Simulation summary

## orthorhombic Ba2HfO9SrTi2 (Cmmm, #65)
PBE results
formation energy: -3.14 eV per atom